## KInCl3 (space group R3, #146), substitutional cadmium impurity at the indium site (Cd_In) (site 1 of 2), 1 in 8
HSE results
remark: doubtful: it includes the strain energy of another functional's geometry
ΔE_sub: 1.43 eV

## Ba2Pt5Si (space group I4mm, #107), substitutional indium impurity at the silicon site (In_Si), 1 in 4
MS1 results
remark: doubtful: it includes the strain energy of another functional's geometry
ΔE_sub: 1.70 eV